| compound | case | functional | O-H bond length of the most positive H [Å] | zero-point energy [kJ/mol] | coordination number of Ta |
|---|---|---|---|---|---|
| [Ta(C2F3O2)(OH)4(H2O)] (solvent: water) | distorted octahedral, singlet, ligand bound by 1 carboxyl O; ligand, in any protonation state: trifluoroacetate | B3LYP-D4/C-PCM with no outer waters | 0.972 | 272.3 | 6 |